Computed values

| crystal | system | theory | remark | result |
|---|---|---|---|---|
| reaction Co(tmeda)* → Co(CH3N(CH3)CH2CHN(CH3)CH3)* + H* on Al/Co-terminated CoAl(110) | tmeda: tetramethylethylenediamine | RPBE//rev-vdW-DF2 | may include the slab's own magnetism; the barrier may be too low, as DFT didn't follow the whole path | activation energy from the adsorbed reactant 1.29 eV |
| SiH3I(a) → SiH2I(a) + H(a) on the (110) face of CsCl-prototype RuSi terminated by both Ru and Si | - | RPBE//rev-vdW-DF2 | a pose with a barely broken bond is lower; it probably has a faster way to split | activation energy from the adsorbed reactant 0.34 eV |
| the reaction cyclo[C(CH(CH3)2)CHCHC(CH3)(O)CHCH]* → cymene* + O* on Ru(10-15) | cymene: p-cymene | optB88-vdW//rev-vdW-DF2 | the same calculation in rev-vdW-DF2 missed its lab check | activation energy from the adsorbed reactant 0.12 eV |
| reaction C2H4* → 2 CH2* on N-terminated ε-TaN(10-11) | - | optB88-vdW//rev-vdW-DF2 | the same calculation in rev-vdW-DF2 missed its lab check | activation energy from the adsorbed reactant 1.55 eV; TS energy vs. gas-phase reactant -0.50 eV |
| chlorine transfer from adsorbed SiBrCl to the Si-terminated (10-11) surface of hexagonal MoSi2 to form adsorbed SiBr | - | optB88-vdW//rev-vdW-DF2 | the same calculation in rev-vdW-DF2 missed its lab check | activation energy from the adsorbed reactant 0.35 eV |
| loss of one H atom from adsorbed HCOOH to the Mo(110) surface, leaving COOH* and H*, at an oxygen precoverage of 10.7 atoms per nm² | A = 1.12 nm² | optB88-vdW//rev-vdW-DF2 | the same calculation in rev-vdW-DF2 missed its lab check on clean surfaces' barriers; the layer rearranges into a lower form than its reference; the layer has a lower arrangement that the search missed; the barrier may be far too high, as the path may not begin at the reactant's lowest pose; counts from the reactant's rearranged layer; the top may be too high, as its layer is in a higher form than the reactant's | activation energy from the adsorbed reactant 0.84 eV; transition-state energy relative to the separately adsorbed products 1.36 eV |
| dissociation of adsorbed Al(CH3)2BrCl into adsorbed Al(CH3)2Cl and Br on the Al/Sc-terminated Al3Sc(111) surface | - | optB88-vdW//rev-vdW-DF2 | the same calculation in rev-vdW-DF2 missed its lab check | activation energy from the adsorbed reactant 0.10 eV |
| reaction (Cp)* → cyclo[CCHCHCHCH]* + H* on Si-terminated MnP-type RhSi(011) (axes b < a < c) | - | optB88-vdW//rev-vdW-DF2 | the same calculation in rev-vdW-DF2 missed its lab check; the barrier may be too low, as DFT didn't follow the whole path | activation energy from the adsorbed reactant 1.27 eV |
| BO(a) → B(a) + O(a) dissociation step on the Al-terminated RuAl(100) facet | - | RPBE//rev-vdW-DF2 | - | activation energy from the adsorbed reactant 1.94 eV |
| dissociation of adsorbed Al(CH3)2ClF into adsorbed Al(CH3)2F and an adsorbed Cl atom on Al-terminated γ-TiAl(110) | - | RPBE//rev-vdW-DF2 | - | activation energy from the adsorbed reactant 0.63 eV |
| decomposition of adsorbed CH3CCHCCH2 to adsorbed CH3CCH and adsorbed CH2C on Al/Rh-terminated RhAl(110) | - | optB88-vdW//rev-vdW-DF2 | the same calculation in rev-vdW-DF2 missed its lab check; the barrier may be too low, as DFT didn't follow the whole path | activation energy from the adsorbed reactant 1.26 eV |
| dissociation of adsorbed CH2CHC into adsorbed CHCHC and H on the Ni/Si-terminated NiSi(111) surface | - | r2SCAN+rVV10//rev-vdW-DF2 | the same calculation in rev-vdW-DF2 missed its lab check | activation energy from the adsorbed reactant 1.09 eV |